First-principles data

At the r2SCAN+rVV10 level, non-crystalline Ta20.4Hf7.2Si2.4O70.1 (remark: a learned potential made the glass) shows a dens. of 7.441 g/cc, an E-modulus of 102 GPa, an average cation coordination number of 5.62, an avg. bond length of 1.975 Å and a formation energy per atom of -3.16 eV per atom.

At the r2SCAN+rVV10 level, non-crystalline AsTeSe (atomic ratio As:Te:Se = 31:50:19) (remark: a learned potential made the glass) shows a dens. of 5.207 g/cc, an E-modulus of 18.3 GPa, a ⟨CN⟩ of 2.41, an avg. bond length of 2.623 Å and a formation energy per atom of 0.0766 eV per atom.